Relaxed structures from a DFT study of In on Hf's site in HfO2 (Pca21)

They can include metastable forms and reference structures, such as a clean host or a free molecule. Learned potentials proposed many of the starting structures, and made any amorphous part.

A periodic cell (Hf47InO96, charge -1), relaxed in HSE06:
144
Lattice="-5.2461 -10.0602 5.0588 -5.2461 5.0301 -10.1176 5.2461 -5.0301 -10.1176" pbc="T T T"
Hf -0.17 -1.177 -17.707
O -1.411 -4.842 -16.441
O -1.409 0.197 -16.44
O -0.712 -2.17 -15.898
Hf -2.447 -6.204 -15.171
Hf 0.174 -3.858 -15.162
Hf -2.45 -1.172 -15.179
O -3.833 -5.215 -13.907
O -1.219 -4.843 -13.904
O -3.841 -0.191 -13.919
O -1.218 0.187 -13.918
O -4.538 -7.887 -13.361
O -1.921 -7.192 -13.353
O -4.542 -2.862 -13.355
O -1.926 -2.167 -13.369
O 0.679 -2.88 -13.314
Hf -2.797 1.172 -12.65
Hf -2.788 -8.889 -12.646
Hf -5.41 -6.203 -12.64
Hf -0.169 -6.203 -12.64
Hf -2.792 -3.852 -12.634
Hf 2.446 -3.854 -12.642
Hf -0.181 -1.175 -12.635
O -4.027 -10.251 -11.386
O -1.401 -9.863 -11.381
O -4.028 -5.219 -11.377
O 1.214 -5.22 -11.373
O -1.409 -4.845 -11.378
O 3.835 -4.836 -11.381
O -4.027 -0.185 -11.396
O -1.414 0.191 -11.395
O -3.331 2.175 -10.856
O -3.326 -7.894 -10.83
O -5.946 -7.197 -10.831
O -0.703 -7.197 -10.825
O -3.327 -2.862 -10.822
O 1.926 -2.866 -10.817
O -5.951 -2.168 -10.832
O -0.712 -2.177 -10.84
Hf -2.449 -11.232 -10.1
Hf -5.075 -8.891 -10.116
Hf 0.169 -8.892 -10.115
Hf -2.452 -6.206 -10.111
Hf 2.793 -6.204 -10.115
Hf -5.073 -3.852 -10.106
Hf 0.168 -3.853 -10.114
Hf -2.457 -1.156 -10.093
Hf -5.063 1.172 -10.103
O -3.839 -5.224 -8.851
O 1.405 -5.222 -8.851
O -6.466 -4.843 -8.854
O -1.215 -4.846 -8.852
O 4.03 -4.84 -8.855
O -3.888 -0.234 -8.872
O -1.15 0.117 -8.9
O -6.485 0.201 -8.853
O -3.845 -10.251 -8.848
O -1.216 -9.865 -8.843
O -1.924 -12.212 -8.27
O -4.542 -7.894 -8.306
O 0.698 -7.897 -8.301
O -7.165 -7.2 -8.312
O -1.922 -7.199 -8.298
O 3.305 -7.185 -8.296
O -4.557 -2.882 -8.282
O 0.707 -2.866 -8.307
O -7.167 -2.168 -8.305
O -1.923 -2.183 -8.296
O -4.578 2.204 -8.348
Hf -0.168 -11.235 -7.579
Hf -2.797 -8.889 -7.58
Hf 2.451 -8.887 -7.586
Hf -5.421 -6.205 -7.585
Hf -0.17 -6.205 -7.585
Hf -8.044 -3.856 -7.585
Hf -2.798 -3.857 -7.578
Hf 2.451 -3.858 -7.588
Hf -5.407 -1.157 -7.589
Hf -0.168 -1.171 -7.585
In -2.793 1.211 -7.541
O -4.032 -10.254 -6.319
O 1.216 -10.247 -6.319
O -1.406 -9.867 -6.317
O -9.286 -5.213 -6.329
O -4.033 -5.228 -6.32
O 1.216 -5.219 -6.327
O -6.657 -4.847 -6.325
O -1.408 -4.847 -6.324
O -4.051 -0.224 -6.28
O -1.369 0.175 -6.319
O -0.695 -12.222 -5.763
O -3.318 -7.894 -5.775
O 1.917 -7.892 -5.772
O -5.945 -7.207 -5.79
O -0.699 -7.196 -5.77
O -8.573 -2.859 -5.777
O -3.32 -2.874 -5.762
O 1.919 -2.864 -5.777
O -5.956 -2.173 -5.767
O -0.709 -2.176 -5.772
O -3.348 2.181 -5.642
Hf 0.174 -13.919 -5.056
Hf -2.447 -11.234 -5.051
Hf 0.174 -8.885 -5.051
Hf -2.454 -6.205 -5.054
Hf -5.076 -3.855 -5.057
Hf 0.168 -3.855 -5.058
Hf -2.458 -1.16 -5.068
Hf -5.078 -8.894 -5.048
Hf -7.694 -6.217 -5.045
O -3.807 -10.245 -3.79
O -1.202 -9.873 -3.789
O -9.081 -5.201 -3.802
O -3.837 -5.222 -3.792
O -6.459 -4.817 -3.795
O -1.216 -4.839 -3.795
O -3.841 -0.198 -3.773
O -1.222 0.194 -3.791
O -7.13 -7.153 -3.274
O 0.701 -2.86 -3.255
O -1.914 -12.228 -3.238
O -4.533 -7.897 -3.242
O -1.914 -7.198 -3.247
O -4.545 -2.865 -3.238
O -1.924 -2.167 -3.244
Hf -2.786 -8.886 -2.524
Hf -5.425 -6.209 -2.528
Hf -0.17 -6.198 -2.524
Hf -2.794 -3.855 -2.524
Hf -0.178 -1.175 -2.526
O -4.014 -10.257 -1.267
O -1.399 -9.869 -1.262
O -4.025 -5.218 -1.259
O -1.408 -4.846 -1.267
O -3.328 -7.894 -0.715
O -5.947 -7.19 -0.705
O -3.331 -2.862 -0.713
O -0.715 -2.171 -0.724
Hf -2.452 -11.232 0
Hf -5.083 -8.896 -0.009
Hf -2.455 -6.202 0.005
O -3.842 -10.25 1.26
O -3.846 -5.223 1.268
O -4.548 -7.894 1.816

A periodic cell (Hf47InO96, charge -2, net moment 1 μB), relaxed in HSE06:
144
Lattice="-5.2461 -10.0602 5.0588 -5.2461 5.0301 -10.1176 5.2461 -5.0301 -10.1176" pbc="T T T"
Hf -0.181 -1.175 -17.717
O -1.424 -4.85 -16.443
O -1.404 0.202 -16.444
O -0.711 -2.178 -15.908
Hf -2.447 -6.208 -15.168
Hf 0.179 -3.876 -15.164
Hf -2.443 -1.178 -15.192
O -3.826 -5.212 -13.903
O -1.217 -4.845 -13.904
O -3.836 -0.199 -13.936
O -1.217 0.181 -13.927
O -4.533 -7.887 -13.365
O -1.93 -2.171 -13.382
O -1.932 -7.174 -13.329
O -4.54 -2.865 -13.35
O 0.665 -2.9 -13.283
Hf -2.781 -8.897 -12.659
Hf -2.796 1.166 -12.656
Hf -5.4 -6.204 -12.641
Hf -0.166 -6.206 -12.643
Hf -2.786 -3.851 -12.629
Hf 2.446 -3.853 -12.646
Hf -0.188 -1.186 -12.634
O -4.016 -10.263 -11.396
O -1.386 -9.852 -11.384
O -4.023 -5.222 -11.374
O 1.216 -5.225 -11.374
O -1.408 -4.853 -11.381
O 3.833 -4.835 -11.376
O -4.015 -0.172 -11.436
O -1.413 0.192 -11.404
O -0.73 -2.203 -10.866
O -3.335 2.183 -10.86
O -3.321 -7.905 -10.828
O -5.937 -7.202 -10.83
O -0.696 -7.194 -10.818
O -3.328 -2.867 -10.811
O 1.931 -2.872 -10.806
O -5.957 -2.178 -10.845
Hf -2.44 -11.234 -10.101
Hf -5.069 -8.903 -10.121
Hf 0.167 -8.896 -10.118
Hf -2.452 -6.212 -10.116
Hf 2.79 -6.206 -10.118
Hf -5.071 -3.851 -10.098
Hf 0.166 -3.857 -10.124
Hf -2.459 -1.153 -10.073
Hf -5.064 1.152 -10.1
O -4.044 -0.393 -8.966
O -1.051 0.011 -8.957
O -3.848 -10.259 -8.853
O -3.839 -5.244 -8.855
O 1.393 -5.228 -8.859
O -6.472 -4.853 -8.864
O -1.218 -4.849 -8.858
O 4.022 -4.833 -8.861
O -6.542 0.231 -8.853
O -1.223 -9.865 -8.846
O -4.654 2.219 -8.386
O -1.927 -12.202 -8.256
O -4.543 -7.906 -8.305
O 0.685 -7.908 -8.299
O -7.162 -7.204 -8.318
O -1.925 -7.205 -8.3
O 3.262 -7.157 -8.279
O 0.711 -2.875 -8.318
O -7.174 -2.173 -8.319
O -1.94 -2.189 -8.282
O -4.587 -2.942 -8.232
Hf -0.168 -11.238 -7.58
Hf -2.795 -8.898 -7.587
Hf 2.445 -8.887 -7.59
Hf -5.42 -6.211 -7.591
Hf -0.172 -6.208 -7.594
Hf -8.048 -3.86 -7.593
Hf -2.802 -3.865 -7.575
Hf 2.451 -3.865 -7.598
Hf -5.418 -1.159 -7.596
Hf -0.147 -1.186 -7.57
In -2.756 1.267 -7.54
O -4.026 -10.269 -6.323
O 1.214 -10.25 -6.317
O -1.403 -9.866 -6.318
O -9.293 -5.207 -6.342
O -4.028 -5.248 -6.319
O 1.221 -5.229 -6.341
O -6.652 -4.851 -6.344
O -1.407 -4.868 -6.33
O -4.082 -0.269 -6.255
O -1.287 0.127 -6.271
O -0.688 -12.218 -5.758
O -3.305 -7.904 -5.781
O 1.917 -7.897 -5.765
O -5.942 -7.214 -5.793
O -0.692 -7.2 -5.771
O -8.575 -2.861 -5.782
O -3.308 -2.888 -5.753
O 1.924 -2.872 -5.786
O -0.717 -2.227 -5.781
O -5.977 -2.19 -5.75
O -3.356 2.176 -5.559
Hf 0.173 -13.922 -5.062
Hf -2.438 -11.237 -5.05
Hf -5.061 -8.906 -5.056
Hf 0.179 -8.887 -5.05
Hf -7.688 -6.206 -5.062
Hf -2.451 -6.211 -5.06
Hf 0.174 -3.871 -5.063
Hf -5.067 -3.849 -5.071
Hf -2.452 -1.157 -5.078
O -3.758 -10.232 -3.789
O -1.182 -9.879 -3.789
O -9.09 -5.191 -3.819
O -3.832 -5.224 -3.791
O -1.214 -4.843 -3.798
O -6.452 -4.742 -3.809
O -3.836 -0.204 -3.766
O -1.227 0.203 -3.772
O -1.911 -7.201 -3.258
O -7.124 -7.013 -3.281
O 0.702 -2.862 -3.266
O -1.924 -2.168 -3.253
O -1.907 -12.231 -3.233
O -4.544 -7.901 -3.241
O -4.538 -2.864 -3.235
Hf -2.773 -8.885 -2.521
Hf -5.415 -6.187 -2.543
Hf -0.163 -6.199 -2.526
Hf -2.789 -3.851 -2.527
Hf -0.185 -1.182 -2.526
O -3.973 -10.271 -1.273
O -1.383 -9.87 -1.264
O -4.014 -5.213 -1.256
O -1.403 -4.855 -1.272
O -3.33 -7.895 -0.717
O -5.948 -7.194 -0.714
O -3.334 -2.865 -0.712
O -0.737 -2.183 -0.745
Hf -2.443 -11.238 -0.008
Hf -5.077 -8.91 -0.016
Hf -2.458 -6.198 0.002
O -3.842 -10.255 1.251
O -3.867 -5.236 1.268
O -4.554 -7.9 1.823
